Relaxed structures from a DFT study of Ir(acac)(CO)2 adsorbed on Ir(211) precovered with 7.7 NH per nm²

They can include metastable forms and reference structures, such as a clean host or a free molecule. Learned potentials proposed many of the starting structures, and made any amorphous part.

A slab (C7H21Ir121N14O4), relaxed in rev-vdW-DF2 with the first 60 atoms held:
167
Lattice="13.643 0 0 -2.7286 13.3674 0 0 0 27.5" pbc="T T F"
Ir 6.822 0 6
Ir -0.273 1.337 6
Ir 6.276 2.674 6
Ir -0.819 4.01 6
Ir 5.73 5.347 6
Ir -1.364 6.684 6
Ir 5.184 8.02 6
Ir -1.91 9.357 6
Ir 4.639 10.694 6
Ir -2.456 12.031 6
Ir 2.183 0.446 6.788
Ir 8.732 1.782 6.788
Ir 1.637 3.119 6.788
Ir 8.186 4.456 6.788
Ir 1.091 5.792 6.788
Ir 7.64 7.129 6.788
Ir 0.546 8.466 6.788
Ir 7.094 9.803 6.788
Ir 0 11.139 6.788
Ir 6.549 12.476 6.788
Ir 11.187 0.891 7.575
Ir 4.093 2.228 7.575
Ir 10.642 3.565 7.575
Ir 3.547 4.901 7.575
Ir 10.096 6.238 7.575
Ir 3.002 7.575 7.575
Ir 9.55 8.912 7.575
Ir 2.456 10.248 7.575
Ir 9.004 11.585 7.575
Ir 1.91 12.922 7.575
Ir 0 0 8.363
Ir 6.549 1.337 8.363
Ir -0.546 2.674 8.363
Ir 6.003 4.01 8.363
Ir -1.091 5.347 8.363
Ir 5.457 6.684 8.363
Ir -1.637 8.02 8.363
Ir 4.912 9.357 8.363
Ir -2.183 10.694 8.363
Ir 4.366 12.031 8.363
Ir 9.004 0.446 9.151
Ir 1.91 1.782 9.151
Ir 8.459 3.119 9.151
Ir 1.364 4.456 9.151
Ir 7.913 5.792 9.151
Ir 0.819 7.129 9.151
Ir 7.367 8.466 9.151
Ir 0.273 9.803 9.151
Ir 6.822 11.139 9.151
Ir -0.273 12.476 9.151
Ir 4.366 0.891 9.938
Ir 10.914 2.228 9.938
Ir 3.82 3.565 9.938
Ir 10.369 4.901 9.938
Ir 3.274 6.238 9.938
Ir 9.823 7.575 9.938
Ir 2.729 8.912 9.938
Ir 9.277 10.248 9.938
Ir 2.183 11.585 9.938
Ir 8.732 12.922 9.938
Ir 6.812 0.006 10.696
Ir 13.352 1.332 10.711
Ir 6.271 2.674 10.706
Ir 12.811 4.006 10.712
Ir 5.712 5.344 10.704
Ir 12.274 6.679 10.707
Ir 5.17 8.018 10.701
Ir 11.719 9.355 10.714
Ir 4.628 10.689 10.699
Ir 11.17 12.031 10.722
Ir 1.645 3.113 11.436
Ir 8.173 4.455 11.44
Ir 0.537 8.468 11.43
Ir 2.159 0.43 11.503
Ir 8.725 1.785 11.478
Ir 1.084 5.793 11.474
Ir 7.603 7.158 11.527
Ir 7.077 9.808 11.487
Ir -0.006 11.155 11.503
Ir 6.543 12.478 11.506
Ir 9.573 8.908 12.245
Ir 11.189 0.901 12.329
Ir 4.097 2.221 12.294
Ir 10.615 3.557 12.297
Ir 3.517 4.896 12.308
Ir 10.094 6.255 12.265
Ir 2.962 7.576 12.322
Ir 2.451 10.252 12.29
Ir 8.981 11.598 12.321
Ir 1.925 12.931 12.254
Ir 5.421 6.673 13.048
Ir 4.307 12.024 13.044
Ir 6.498 1.305 13.111
Ir 13.081 2.634 13.1
Ir 5.933 4.01 13.136
Ir 12.478 5.32 13.126
Ir 4.847 9.335 13.095
Ir -2.178 10.723 13.088
Ir 10.902 13.343 13.147
Ir 11.948 8.034 13.151
Ir 1.9 1.781 13.797
Ir 7.863 5.778 13.794
Ir 0.281 9.771 13.757
Ir 8.998 0.427 13.917
Ir 1.388 4.449 13.895
Ir 7.356 8.402 13.94
Ir 6.744 11.146 13.892
Ir -0.303 12.474 13.934
Ir 8.48 3.131 13.963
Ir 0.837 7.157 13.97
Ir 4.318 0.908 14.61
Ir 10.955 2.29 14.617
Ir 10.321 4.893 14.598
Ir 2.155 11.607 14.645
Ir 3.858 3.58 14.739
Ir 3.401 6.218 14.729
Ir 9.797 7.543 14.658
Ir 2.802 8.867 14.723
Ir 9.287 10.207 14.653
N 7.576 1.527 14.786
N 0.553 2.832 14.776
N 7.041 4.273 14.806
N -0.023 5.554 14.777
N -0.582 8.317 14.814
N 5.918 9.529 14.766
Ir 8.804 12.955 14.949
N 6.844 12.529 15.36
Ir -2.423 11.892 15.451
N 8.474 8.661 15.637
N 0.831 12.744 15.633
H 7.109 1.514 15.705
H 0.067 2.788 15.688
H 6.629 4.108 15.733
H -0.399 5.449 15.727
H 5.507 9.342 15.692
H -0.944 8.245 15.773
N 4.791 2.289 15.968
N 10.391 6.215 15.975
N 3.751 7.689 16.011
N 2.755 10.349 15.959
N 3.54 4.886 16.169
C 9.228 11.318 16.31
H 6.408 12.43 16.287
O 11.917 2.924 16.374
H 8.141 8.674 16.611
C -1.527 10.733 16.578
H 0.47 12.672 16.592
C 11.043 1.954 16.703
C 11.658 0.589 16.834
H 4.344 2.199 16.894
H 4.253 5.028 16.902
H 3.309 7.558 16.935
O 0.393 0.074 17.009
H 10.115 6.151 16.964
H 2.734 10.352 16.985
H 9.447 3.297 17.225
O -1.011 10.015 17.342
C 13.032 0.671 17.441
H 9.054 1.566 17.45
C 9.846 2.324 17.543
O 8.884 11.154 17.458
H 8.337 13.33 17.529
H 12.991 2.549 18.483
H 10.131 2.383 18.61
C 13.212 1.492 18.689
H 0.593 1.391 19.065
H 12.499 1.15 19.456

A slab (C7H21Ir121N14O4), relaxed in rev-vdW-DF2 with the first 60 atoms held:
167
Lattice="13.643 0 0 -2.7286 13.3674 0 0 0 27.5" pbc="T T F"
Ir 6.822 0 6
Ir -0.273 1.337 6
Ir 6.276 2.674 6
Ir -0.819 4.01 6
Ir 5.73 5.347 6
Ir -1.364 6.684 6
Ir 5.184 8.02 6
Ir -1.91 9.357 6
Ir 4.639 10.694 6
Ir -2.456 12.031 6
Ir 2.183 0.446 6.788
Ir 8.732 1.782 6.788
Ir 1.637 3.119 6.788
Ir 8.186 4.456 6.788
Ir 1.091 5.792 6.788
Ir 7.64 7.129 6.788
Ir 0.546 8.466 6.788
Ir 7.094 9.803 6.788
Ir 0 11.139 6.788
Ir 6.549 12.476 6.788
Ir 11.187 0.891 7.575
Ir 4.093 2.228 7.575
Ir 10.642 3.565 7.575
Ir 3.547 4.901 7.575
Ir 10.096 6.238 7.575
Ir 3.002 7.575 7.575
Ir 9.55 8.912 7.575
Ir 2.456 10.248 7.575
Ir 9.004 11.585 7.575
Ir 1.91 12.922 7.575
Ir 0 0 8.363
Ir 6.549 1.337 8.363
Ir -0.546 2.674 8.363
Ir 6.003 4.01 8.363
Ir -1.091 5.347 8.363
Ir 5.457 6.684 8.363
Ir -1.637 8.02 8.363
Ir 4.912 9.357 8.363
Ir -2.183 10.694 8.363
Ir 4.366 12.031 8.363
Ir 9.004 0.446 9.151
Ir 1.91 1.782 9.151
Ir 8.459 3.119 9.151
Ir 1.364 4.456 9.151
Ir 7.913 5.792 9.151
Ir 0.819 7.129 9.151
Ir 7.367 8.466 9.151
Ir 0.273 9.803 9.151
Ir 6.822 11.139 9.151
Ir -0.273 12.476 9.151
Ir 4.366 0.891 9.938
Ir 10.914 2.228 9.938
Ir 3.82 3.565 9.938
Ir 10.369 4.901 9.938
Ir 3.274 6.238 9.938
Ir 9.823 7.575 9.938
Ir 2.729 8.912 9.938
Ir 9.277 10.248 9.938
Ir 2.183 11.585 9.938
Ir 8.732 12.922 9.938
Ir 6.809 0.005 10.702
Ir 13.352 1.336 10.71
Ir 6.269 2.677 10.706
Ir 12.811 4.007 10.713
Ir 5.709 5.347 10.722
Ir 12.276 6.68 10.705
Ir 5.162 8.016 10.695
Ir -1.904 9.36 10.699
Ir 4.63 10.688 10.702
Ir 11.169 12.031 10.717
Ir 1.644 3.114 11.436
Ir 8.17 4.455 11.434
Ir 0.541 8.471 11.431
Ir 2.163 0.429 11.501
Ir 8.723 1.778 11.475
Ir 1.08 5.791 11.472
Ir 7.595 7.145 11.506
Ir 7.066 9.793 11.518
Ir -0.006 11.156 11.503
Ir 6.538 12.475 11.477
Ir 9.583 8.913 12.231
Ir 11.181 0.896 12.325
Ir 4.103 2.221 12.293
Ir 10.605 3.551 12.298
Ir 3.515 4.908 12.312
Ir 10.09 6.257 12.271
Ir 2.934 7.572 12.323
Ir 2.465 10.246 12.296
Ir 8.994 11.592 12.304
Ir 1.932 12.93 12.259
Ir 6.508 1.305 13.112
Ir 13.072 2.625 13.098
Ir 5.931 4.035 13.136
Ir 12.468 5.316 13.117
Ir 11.944 8.036 13.138
Ir -2.174 10.729 13.093
Ir 4.331 11.991 13.056
Ir 10.897 13.344 13.138
Ir 5.386 6.666 13.151
Ir 4.862 9.396 13.158
Ir 1.896 1.776 13.794
Ir 7.896 5.765 13.776
Ir 0.273 9.773 13.756
Ir 6.772 11.176 13.82
Ir 8.995 0.428 13.931
Ir 1.352 4.43 13.881
Ir 7.478 8.501 13.913
Ir -0.304 12.477 13.93
Ir 8.469 3.131 13.974
Ir 0.808 7.149 13.982
N 5.646 8.121 14.497
Ir 4.323 0.918 14.607
Ir 10.944 2.287 14.614
Ir 10.322 4.897 14.593
Ir 2.161 11.619 14.649
Ir 3.837 3.568 14.736
Ir 3.254 6.168 14.741
Ir 9.804 7.572 14.674
Ir 2.74 8.896 14.733
Ir 9.292 10.225 14.652
N 7.568 1.529 14.793
N 0.539 2.81 14.777
N 7.037 4.287 14.812
N -0.052 5.54 14.776
N -0.604 8.323 14.81
Ir 8.781 12.956 14.94
N 6.819 12.481 15.349
H 5.223 8.028 15.453
Ir -2.429 11.922 15.452
N 0.833 12.756 15.626
H 7.099 1.515 15.711
H 0.06 2.765 15.692
H 6.62 4.128 15.739
H -0.425 5.423 15.726
N 8.485 8.704 15.676
H -0.977 8.257 15.764
N 4.79 2.298 15.974
N 10.404 6.23 15.963
N 2.752 10.357 15.963
N 3.58 7.637 16.061
N 3.4 4.832 16.176
C 9.258 11.343 16.312
H 6.393 12.38 16.28
O 11.898 2.917 16.379
H 8.151 8.74 16.648
C -1.521 10.768 16.577
H 0.477 12.68 16.586
C 11.007 1.959 16.7
C 11.604 0.587 16.832
H 4.324 2.201 16.891
H 4.077 5.007 16.936
H 3.07 7.521 16.95
O 0.346 0.098 17.021
H 10.166 6.168 16.961
H 2.912 10.382 16.976
H 9.418 3.319 17.202
O -1 10.05 17.336
H 9.012 1.592 17.439
C 12.971 0.664 17.459
C 9.808 2.346 17.53
O 8.915 11.173 17.461
H 8.266 13.332 17.515
H 12.923 2.519 18.536
H 10.089 2.412 18.598
C 13.124 1.455 18.73
H 0.494 1.337 19.13
H 12.387 1.108 19.472

A slab (C7H21Ir121N14O4), relaxed in rev-vdW-DF2 with the first 60 atoms held:
167
Lattice="13.643 0 0 -2.7286 13.3674 0 0 0 27.5" pbc="T T F"
Ir 6.822 0 6
Ir -0.273 1.337 6
Ir 6.276 2.674 6
Ir -0.819 4.01 6
Ir 5.73 5.347 6
Ir -1.364 6.684 6
Ir 5.184 8.02 6
Ir -1.91 9.357 6
Ir 4.639 10.694 6
Ir -2.456 12.031 6
Ir 2.183 0.446 6.788
Ir 8.732 1.782 6.788
Ir 1.637 3.119 6.788
Ir 8.186 4.456 6.788
Ir 1.091 5.792 6.788
Ir 7.64 7.129 6.788
Ir 0.546 8.466 6.788
Ir 7.094 9.803 6.788
Ir 0 11.139 6.788
Ir 6.549 12.476 6.788
Ir 11.187 0.891 7.575
Ir 4.093 2.228 7.575
Ir 10.642 3.565 7.575
Ir 3.547 4.901 7.575
Ir 10.096 6.238 7.575
Ir 3.002 7.575 7.575
Ir 9.55 8.912 7.575
Ir 2.456 10.248 7.575
Ir 9.004 11.585 7.575
Ir 1.91 12.922 7.575
Ir 0 0 8.363
Ir 6.549 1.337 8.363
Ir -0.546 2.674 8.363
Ir 6.003 4.01 8.363
Ir -1.091 5.347 8.363
Ir 5.457 6.684 8.363
Ir -1.637 8.02 8.363
Ir 4.912 9.357 8.363
Ir -2.183 10.694 8.363
Ir 4.366 12.031 8.363
Ir 9.004 0.446 9.151
Ir 1.91 1.782 9.151
Ir 8.459 3.119 9.151
Ir 1.364 4.456 9.151
Ir 7.913 5.792 9.151
Ir 0.819 7.129 9.151
Ir 7.367 8.466 9.151
Ir 0.273 9.803 9.151
Ir 6.822 11.139 9.151
Ir -0.273 12.476 9.151
Ir 4.366 0.891 9.938
Ir 10.914 2.228 9.938
Ir 3.82 3.565 9.938
Ir 10.369 4.901 9.938
Ir 3.274 6.238 9.938
Ir 9.823 7.575 9.938
Ir 2.729 8.912 9.938
Ir 9.277 10.248 9.938
Ir 2.183 11.585 9.938
Ir 8.732 12.922 9.938
Ir 6.801 0 10.697
Ir 13.348 1.332 10.72
Ir 6.258 2.668 10.709
Ir 12.813 4.004 10.703
Ir 5.717 5.353 10.704
Ir 12.27 6.682 10.701
Ir 5.168 8.01 10.725
Ir 11.721 9.348 10.701
Ir 4.62 10.686 10.704
Ir 11.169 12.028 10.704
Ir 8.721 1.782 11.438
Ir 0.549 8.458 11.445
Ir 2.158 0.444 11.457
Ir 1.626 3.117 11.457
Ir 8.159 4.473 11.529
Ir 1.072 5.799 11.5
Ir 7.633 7.129 11.478
Ir 7.086 9.801 11.453
Ir -0.017 11.124 11.49
Ir 6.511 12.482 11.476
Ir 11.174 0.883 12.302
Ir 4.066 2.215 12.281
Ir 10.633 3.562 12.287
Ir 3.539 4.935 12.325
Ir 10.127 6.245 12.252
Ir 3.005 7.576 12.311
Ir 9.523 8.907 12.318
Ir 2.453 10.232 12.321
Ir 9.001 11.579 12.299
Ir 1.903 12.927 12.289
Ir 11.451 10.688 13.038
Ir 4.338 12.039 13.044
Ir 5.982 4.011 13.05
Ir 12.522 5.343 13.059
Ir 5.396 6.656 13.149
Ir 11.973 8.003 13.149
Ir 6.479 1.319 13.18
Ir 13.027 2.683 13.159
Ir 4.861 9.362 13.153
Ir 10.835 13.323 13.164
Ir 8.995 0.418 13.8
Ir 8.408 3.077 13.814
Ir 1.365 4.46 13.809
Ir 0.246 9.824 13.821
Ir 6.805 11.18 13.785
Ir -0.245 12.432 13.801
Ir 1.864 1.755 13.935
Ir 7.924 5.7 13.942
Ir 0.804 7.111 13.861
Ir 7.384 8.518 13.962
Ir 3.875 3.534 14.562
Ir 10.401 4.866 14.613
Ir 9.821 7.578 14.642
Ir 10.922 2.183 14.727
Ir 2.721 8.857 14.681
Ir 9.496 10.192 14.727
Ir 2.19 11.674 14.681
Ir 8.64 12.936 14.73
N 1.096 0.086 14.801
Ir 4.376 0.875 14.75
N 7.651 1.519 14.822
N 0.504 2.988 14.821
Ir 3.18 6.126 14.761
N 6.531 6.866 14.774
N -0.551 8.28 14.803
N 5.979 9.707 14.801
N 9.093 5.986 15.631
H 6.202 6.784 15.742
H -0.978 8.298 15.741
H 7.295 1.453 15.782
H 0.082 2.979 15.758
H 5.6 9.675 15.753
N 3.048 10.38 15.81
H -1.993 13.343 15.755
N 9.44 11.671 15.947
N 4.452 2.407 15.958
N 11.15 3.678 15.975
N 10.139 8.883 16.11
N 10.927 0.846 16.173
N 1.838 12.892 16.2
C 3.228 5.546 16.593
H 8.77 5.911 16.605
H 2.987 10.374 16.837
H 10.777 3.616 16.933
H 11.955 5.86 16.851
H 9.489 8.8 16.911
H 2.619 13.037 16.865
H 11.596 0.964 16.953
H 4.414 2.488 16.98
H 9.441 11.672 16.973
Ir 2.617 7.51 17.057
O 0.742 6.688 17.196
C 4.343 8 17.264
O 3.353 4.732 17.46
O 5.462 8.273 17.468
C -0.301 7.212 17.742
C 12.166 6.291 17.842
H 0.614 11.507 17.911
O 1.913 9.135 18.145
H 11.274 6.801 18.227
C -0.399 8.537 18.195
C 0.669 9.426 18.346
H 12.428 5.452 18.507
H -1.387 8.89 18.486
C 0.428 10.842 18.776
H -0.599 10.995 19.126
H 1.139 11.125 19.566

A slab (C7H21Ir121N14O4), relaxed in rev-vdW-DF2 with the first 60 atoms held:
167
Lattice="13.643 0 0 -2.7286 13.3674 0 0 0 27.5" pbc="T T F"
Ir 6.822 0 6
Ir -0.273 1.337 6
Ir 6.276 2.674 6
Ir -0.819 4.01 6
Ir 5.73 5.347 6
Ir -1.364 6.684 6
Ir 5.184 8.02 6
Ir -1.91 9.357 6
Ir 4.639 10.694 6
Ir -2.456 12.031 6
Ir 2.183 0.446 6.788
Ir 8.732 1.782 6.788
Ir 1.637 3.119 6.788
Ir 8.186 4.456 6.788
Ir 1.091 5.792 6.788
Ir 7.64 7.129 6.788
Ir 0.546 8.466 6.788
Ir 7.094 9.803 6.788
Ir 0 11.139 6.788
Ir 6.549 12.476 6.788
Ir 11.187 0.891 7.575
Ir 4.093 2.228 7.575
Ir 10.642 3.565 7.575
Ir 3.547 4.901 7.575
Ir 10.096 6.238 7.575
Ir 3.002 7.575 7.575
Ir 9.55 8.912 7.575
Ir 2.456 10.248 7.575
Ir 9.004 11.585 7.575
Ir 1.91 12.922 7.575
Ir 0 0 8.363
Ir 6.549 1.337 8.363
Ir -0.546 2.674 8.363
Ir 6.003 4.01 8.363
Ir -1.091 5.347 8.363
Ir 5.457 6.684 8.363
Ir -1.637 8.02 8.363
Ir 4.912 9.357 8.363
Ir -2.183 10.694 8.363
Ir 4.366 12.031 8.363
Ir 9.004 0.446 9.151
Ir 1.91 1.782 9.151
Ir 8.459 3.119 9.151
Ir 1.364 4.456 9.151
Ir 7.913 5.792 9.151
Ir 0.819 7.129 9.151
Ir 7.367 8.466 9.151
Ir 0.273 9.803 9.151
Ir 6.822 11.139 9.151
Ir -0.273 12.476 9.151
Ir 4.366 0.891 9.938
Ir 10.914 2.228 9.938
Ir 3.82 3.565 9.938
Ir 10.369 4.901 9.938
Ir 3.274 6.238 9.938
Ir 9.823 7.575 9.938
Ir 2.729 8.912 9.938
Ir 9.277 10.248 9.938
Ir 2.183 11.585 9.938
Ir 8.732 12.922 9.938
Ir 6.813 0.005 10.696
Ir 13.351 1.332 10.712
Ir 6.268 2.673 10.696
Ir 12.81 4.007 10.708
Ir 5.71 5.35 10.699
Ir 12.272 6.68 10.707
Ir 5.17 8.022 10.715
Ir 11.715 9.356 10.718
Ir 4.628 10.688 10.702
Ir 11.172 12.033 10.718
Ir 1.646 3.116 11.44
Ir 0.537 8.465 11.434
Ir 2.16 0.427 11.498
Ir 8.725 1.775 11.466
Ir 8.158 4.448 11.481
Ir 1.082 5.796 11.467
Ir 7.621 7.135 11.468
Ir 7.08 9.793 11.51
Ir -0.005 11.152 11.502
Ir 6.542 12.486 11.507
Ir 11.186 0.896 12.336
Ir 4.093 2.217 12.285
Ir 10.645 3.557 12.273
Ir 3.517 4.897 12.308
Ir 10.099 6.243 12.262
Ir 2.964 7.575 12.326
Ir 9.554 8.9 12.261
Ir 2.445 10.254 12.288
Ir 8.985 11.599 12.312
Ir 1.927 12.934 12.252
Ir 5.966 4.005 13.038
Ir 4.305 12.036 13.045
Ir 6.507 1.337 13.122
Ir 13.078 2.631 13.102
Ir 12.482 5.317 13.132
Ir 5.393 6.66 13.128
Ir 11.95 8.034 13.139
Ir 4.832 9.365 13.1
Ir -2.171 10.727 13.09
Ir 10.908 13.345 13.143
Ir 1.907 1.775 13.791
Ir 8.469 3.18 13.833
Ir 7.855 5.734 13.837
Ir 0.28 9.769 13.761
Ir 8.948 0.477 13.932
Ir 1.384 4.439 13.897
Ir 6.764 11.2 13.886
Ir -0.29 12.474 13.931
Ir 0.831 7.138 13.981
Ir 7.34 8.481 14.091
Ir 4.329 0.912 14.61
Ir 10.941 2.293 14.609
Ir 10.255 4.871 14.592
Ir 9.319 10.23 14.644
Ir 2.166 11.601 14.641
Ir 3.963 3.59 14.726
Ir 3.305 6.186 14.735
Ir 9.851 7.534 14.672
Ir 2.794 8.864 14.731
N 7.568 1.681 14.801
N 0.559 2.819 14.773
N -0.039 5.537 14.789
N 6.479 6.782 14.808
N -0.585 8.313 14.807
N 5.858 9.666 14.786
Ir 8.818 12.979 14.942
N 6.848 12.581 15.355
Ir -2.408 11.908 15.457
N 0.844 12.739 15.628
H 7.078 1.698 15.71
H 0.062 2.781 15.68
H -0.409 5.431 15.742
H 6.02 6.743 15.729
N 8.602 8.695 15.692
H 5.427 9.565 15.715
H -0.96 8.238 15.76
N 4.783 2.272 15.97
N 10.412 6.177 15.979
N 3.714 7.65 16.028
N 2.779 10.352 15.961
N 3.526 4.845 16.167
C 9.233 11.358 16.298
H 6.43 12.455 16.287
O 11.902 2.962 16.358
C -1.511 10.748 16.582
H 0.483 12.672 16.587
C 11.044 1.979 16.695
H 8.313 8.737 16.68
C 11.678 0.621 16.823
H 4.353 2.212 16.906
H 4.23 5.018 16.903
H 3.231 7.533 16.933
O 0.41 0.098 17.006
H 10.126 6.088 16.963
H 2.731 10.354 16.987
H 9.413 3.288 17.206
O -0.991 10.027 17.34
C 13.052 0.71 17.425
O 8.877 11.179 17.442
H 9.069 1.551 17.453
C 9.841 2.331 17.535
H 8.367 13.357 17.522
H -0.464 2.628 18.365
C 13.24 1.566 18.648
H 10.127 2.409 18.601
H 0.571 1.362 19.107
H 12.433 1.375 19.371

A slab (C7H21Ir121N14O4), relaxed in rev-vdW-DF2 with the first 60 atoms held:
167
Lattice="13.643 0 0 -2.7286 13.3674 0 0 0 27.5" pbc="T T F"
Ir 6.822 0 6
Ir -0.273 1.337 6
Ir 6.276 2.674 6
Ir -0.819 4.01 6
Ir 5.73 5.347 6
Ir -1.364 6.684 6
Ir 5.184 8.02 6
Ir -1.91 9.357 6
Ir 4.639 10.694 6
Ir -2.456 12.031 6
Ir 2.183 0.446 6.788
Ir 8.732 1.782 6.788
Ir 1.637 3.119 6.788
Ir 8.186 4.456 6.788
Ir 1.091 5.792 6.788
Ir 7.64 7.129 6.788
Ir 0.546 8.466 6.788
Ir 7.094 9.803 6.788
Ir 0 11.139 6.788
Ir 6.549 12.476 6.788
Ir 11.187 0.891 7.575
Ir 4.093 2.228 7.575
Ir 10.642 3.565 7.575
Ir 3.547 4.901 7.575
Ir 10.096 6.238 7.575
Ir 3.002 7.575 7.575
Ir 9.55 8.912 7.575
Ir 2.456 10.248 7.575
Ir 9.004 11.585 7.575
Ir 1.91 12.922 7.575
Ir 0 0 8.363
Ir 6.549 1.337 8.363
Ir -0.546 2.674 8.363
Ir 6.003 4.01 8.363
Ir -1.091 5.347 8.363
Ir 5.457 6.684 8.363
Ir -1.637 8.02 8.363
Ir 4.912 9.357 8.363
Ir -2.183 10.694 8.363
Ir 4.366 12.031 8.363
Ir 9.004 0.446 9.151
Ir 1.91 1.782 9.151
Ir 8.459 3.119 9.151
Ir 1.364 4.456 9.151
Ir 7.913 5.792 9.151
Ir 0.819 7.129 9.151
Ir 7.367 8.466 9.151
Ir 0.273 9.803 9.151
Ir 6.822 11.139 9.151
Ir -0.273 12.476 9.151
Ir 4.366 0.891 9.938
Ir 10.914 2.228 9.938
Ir 3.82 3.565 9.938
Ir 10.369 4.901 9.938
Ir 3.274 6.238 9.938
Ir 9.823 7.575 9.938
Ir 2.729 8.912 9.938
Ir 9.277 10.248 9.938
Ir 2.183 11.585 9.938
Ir 8.732 12.922 9.938
Ir 6.805 0 10.69
Ir 13.349 1.342 10.704
Ir 6.26 2.671 10.719
Ir 12.811 4.008 10.721
Ir 5.712 5.343 10.712
Ir 12.265 6.675 10.706
Ir 5.174 8.012 10.711
Ir 11.714 9.361 10.703
Ir 4.611 10.69 10.716
Ir 11.178 12.026 10.71
Ir 8.176 4.453 11.436
Ir 7.073 9.802 11.45
Ir -0.003 11.133 11.45
Ir 2.164 0.438 11.491
Ir 8.702 1.776 11.513
Ir 1.632 3.12 11.457
Ir 1.079 5.788 11.464
Ir 0.516 8.464 11.479
Ir 6.521 12.475 11.496
Ir 7.611 7.153 11.552
Ir 11.202 0.897 12.252
Ir 4.089 2.23 12.283
Ir 10.633 3.562 12.318
Ir 3.52 4.898 12.322
Ir 10.087 6.24 12.297
Ir 2.992 7.574 12.306
Ir 9.57 8.919 12.265
Ir 2.448 10.228 12.282
Ir 9.004 11.588 12.29
Ir 1.908 12.92 12.262
Ir 13.619 0 13.066
Ir 6.544 1.29 13.085
Ir 12.492 5.361 13.146
Ir 5.43 6.669 13.071
Ir 11.983 8.04 13.075
Ir 4.856 9.336 13.135
Ir 4.344 12.065 13.086
Ir 13.038 2.641 13.167
Ir 5.942 3.977 13.181
Ir 11.407 10.704 13.161
Ir 8.984 0.41 13.846
Ir 1.893 1.757 13.823
Ir 8.417 3.111 13.824
Ir 7.881 5.743 13.815
Ir 0.806 7.183 13.809
Ir 0.261 9.774 13.827
Ir 6.762 11.121 13.802
Ir 1.37 4.467 13.912
Ir -0.223 12.539 13.856
Ir 7.355 8.384 13.994
Ir 4.388 0.815 14.632
Ir 10.831 2.189 14.644
Ir 9.838 7.558 14.637
Ir 2.224 11.669 14.611
Ir 8.726 12.925 14.641
Ir 3.819 3.594 14.715
Ir 10.433 4.853 14.739
Ir 3.369 6.192 14.733
Ir 2.676 8.929 14.712
Ir 9.278 10.243 14.673
N 0.544 2.835 14.813
N 7.077 4.211 14.845
N -0.012 5.671 14.796
N 5.941 9.586 14.796
N -1.049 10.96 14.788
N 10.031 0.607 15.606
H -0.405 5.58 15.741
N 8.531 8.671 15.665
H 5.554 9.521 15.747
H -1.437 10.906 15.737
H 0.141 2.795 15.758
H 6.674 4.117 15.783
N 4.475 2.191 15.922
N 3.491 7.677 15.948
N 10.448 6.334 15.989
N 2.634 10.429 15.967
N 9.362 11.68 15.976
N 11.094 3.517 16.07
N 3.513 4.874 16.207
H 9.703 0.469 16.571
H 8.237 8.572 16.645
H 8.042 2.203 16.744
H 4.403 2.204 16.944
H 4.299 5.022 16.864
H 10.568 3.421 16.952
H 10.3 6.329 17.005
H 3.46 7.65 16.973
H 2.872 10.486 16.964
H 9.073 11.625 16.959
H 0.817 12.562 17.575
C 7.951 2.13 17.847
C 7.418 0.775 18.198
H 7.283 2.93 18.191
O 5.561 13.183 18.151
H 8.952 2.27 18.279
C 6.06 0.618 18.484
H 5.46 1.524 18.527
C 7.023 10.817 18.592
Ir 5.231 11.212 18.56
O 3.236 11.61 18.636
C 1.161 12.726 18.613
C 2.658 12.768 18.597
O 8.148 10.543 18.664
C 4.887 9.443 18.932
H 3.458 0.304 18.965
O 4.649 8.333 19.161
H 0.805 11.891 19.229
